Calculations on a neutral silver vacancy in Zn3AgRh2 (Cmmm) (24-atom cell, from the pure elements) with r2SCAN yield a defect formation enthalpy ΔHf of 0.40 eV.